Density, by material and method

filled skutterudite LaFe4P12. In the lab it is 5.08 g/cm³ (X-ray density, X-ray diffraction). Calculations give 5.13 g/cm³ with DFT (r2SCAN), 5.08 g/cm³ with DFT-PBE, 5.314 g/cm³ with DFT (LDA) and 5.251 g/cm³ with DFT-PBEsol.

AgPbSbS3 (P21/c). In the lab it is 6.3 g/cm³ (freieslebenite), 6.22 g/cm³ (freieslebenite, calculated from X-ray cell), 6.27 g/cm³ (freieslebenite, monoclinic, calculated from X-ray cell) and 6.2 g/cm³ (freieslebenite, monoclinic). Calculations give 6.17 g/cm³ with r²SCAN+rVV10 and 5.96 g/cm³ with DFT (r2SCAN).

WCl2 (Cmce). In the lab it is 5.436 g/cm³ (298 K) and 5.44 g/cm³. Calculations give 5.25 g/cm³ with DFT (r2SCAN).

FeSe (P4/nmm). In the lab it is 6.7 g/cm³ (300 K) and 6.78 g/cm³. Calculations give 5.02 g/cm³ with DFT (r2SCAN).

TeSeO4 (Cc). In the lab it is 4.927 g/cm³ (X-ray diffraction). Calculations give 4.95 g/cm³ with r²SCAN+rVV10 and 4.76 g/cm³ with DFT (r2SCAN).

MnP (Pnma). Measurements give 5.706 g/cm³ (X-ray), 5.776 g/cm³ (X-ray) and 5.71 g/cm³. Calculations give 6.541 g/cm³ with DFT (LDA), 5.44 g/cm³ with DFT (r2SCAN) and 6.226 g/cm³ with DFT-PBEsol.

Na3(NO3)(SO4)·H2O (P21/m). In the lab it is 2.2 g/cm³ (darapskite, monoclinic, single crystal) and 2.202 g/cm³ (darapskite). Calculations give 2.28 g/cm³ with r²SCAN+rVV10.

MAX-phase Cr2AlC. In the lab it is 5.21 g/cm³ (ceramic) and 5.24 g/cm³ (211 MAX phase). Calculations give 5.27 g/cm³ with DFT (r2SCAN), 5.51 g/cm³ with DFT-PBEsol, 5.32 g/cm³ with DFT-PBE, 5.31 g/cm³ with r²SCAN+rVV10 and 5.65 g/cm³ with DFT (LDA).

Ca(H2PO4)2·H2O (P-1). Experiment gives 2.22 g/cm³ (triclinic, 289 K). Calculations give 2.29 g/cm³ with r²SCAN+rVV10 and 2.28 g/cm³ with HSE06+D3.

MgSiO3 majorite. In the lab it is 3.513 g/cm³ (garnet (majorite), 298 K), 3.52 g/cm³ (majorite) and 3.522 g/cm³ (majorite, 298 K). Calculations give 3.52 g/cm³ with DFT (r2SCAN).

Na2WTe4O12 (C2/c). Measurements give 5.66 g/cm³ (X-ray density, X-ray diffraction). Calculations give 5.67 g/cm³ with DFT (r2SCAN) and 5.85 g/cm³ with r²SCAN+rVV10.

genthelvite (Zn4Be3Si3O12S). In the lab it is 3.7 g/cm³ (genthelvite, calculated from cell data, X-ray density). Calculations give 3.73 g/cm³ with DFT (r2SCAN).

alacranite (As8S9) (P2/c). In the lab it is 3.43 g/cm³ (alacranite, calculated from cell, X-ray cell). Calculations give 3.45 g/cm³ with r²SCAN+rVV10.

Ni3S4 (Fd-3m). Measurements give 4.7 g/cm³ and 4.81 g/cm³. Calculations give 4.9 g/cm³ with r²SCAN+rVV10, 4.78 g/cm³ with DFT-PBE, 4.84 g/cm³ with DFT (r2SCAN) and 5.013 g/cm³ with DFT-PBEsol.

CsB3O5 (P212121). Experiment gives 3.357 g/cm³ (single crystal, calculated from X-ray cell). Calculations give 3.31 g/cm³ with DFT (r2SCAN) and 3.47 g/cm³ with r²SCAN+rVV10.

Tl2Cu(CO3)2 (P21/c). In the lab it is 6.21 g/cm³ (single crystal). Calculations give 6.21 g/cm³ with DFT (r2SCAN) and 6.21 g/cm³ with r²SCAN+U.